Simulation summary

compound; symmetry; theory; formation energy [eV per atom]
PuZn3As3; R-3; r2SCAN meta-GGA; -0.60
Cr2Pt9In; P4/mmm; r2SCAN meta-GGA; -0.37
Y2MgZn2; P4/mbm; r2SCAN meta-GGA; -0.34
Fr2NbNiS4; Fddd; r²SCAN+rVV10; -1.23